1. GaN, Ca_{Ga}–Sn_{Ga} complex, charge +1, spin 1/2, about C1 symmetry, nucleus: Ga with 4 N at 1.92 to 1.99 Å, 1.99 Å from the atom with the most spin: DD-PBE0 on HSE06 geometries (remark: the isotropic part lacks core polarization) Fermi contact term for ⁶⁹Ga -77.5 MHz, ⁶⁹Ga anisotropic hyperfine parameter b (A∥ = a + 2b) -1.99 MHz